DFT results

r2SCAN meta-GGA gives Ca3LaSi8 (P-4m2) a Fermi-level DOS projected onto Ca 3d orbitals (per eV per Ca atom) of 0.17, a Fermi-level DOS projected onto La 5d orbitals (per eV per La atom) of 0.27, a Fermi-level DOS projected onto La 4f orbitals (per eV per La atom) of 0.14 and a Fermi-level DOS projected onto Si 3p orbitals (per eV per Si atom) of 0.21.
r2SCAN meta-GGA predicts that Ba3Ga2Sn2 (Immm) has a ⟨V_Bader⟩(Ba) of 32.1 Å³, a ⟨V_Bader⟩(Ga) of 28.3 Å³ and a ⟨V_Bader⟩(Sn) of 46.3 Å³.
r2SCAN meta-GGA gives La3SbN2 (Pmmn) an average Bader charge of La of 1.73 e, an average Bader charge of Sb of -1.69 e and an average Bader charge of N of -1.75 e.
r2SCAN meta-GGA predicts that Rb₃Ac₃HfO₈ (rubidium actinium hafnium oxide) (R3̄m) has an average Bader charge of Rb of 0.83 e, an average Bader charge of Ac of 2.19 e, an average Bader charge of Hf of 2.64 e and an average Bader charge of O of -1.46 e.
HSE06 hybrid DFT gives BaAg₄Te₃ (barium silver telluride) (P4/mmm) a computed minimum direct band gap of 1.04 eV, a computed fundamental gap including spin–orbit effects of 0.63 eV and a computed direct band gap with SOC of 0.87 eV.
r2SCAN meta-GGA predicts that Pt₉Zn₂Sb (platinum zinc antimonide) (P4/mmm) has a DOS at the Fermi level (SOC included) of 0.61 per eV per atom.
r2SCAN meta-GGA predicts that Mn3FeN (Pm-3m) has a L* of 75, a CIE 1976 a* coordinate of 2, a b* of 1 and a chroma C* of 2.
r2SCAN+rVV10 predicts that Rb₃K₂InI₆ (rubidium potassium indium iodide) (C2/m) has a magnitude of e²qQ/h at the In site of 7.90 MHz and a highest NQR transition frequency for In of 1.32 MHz.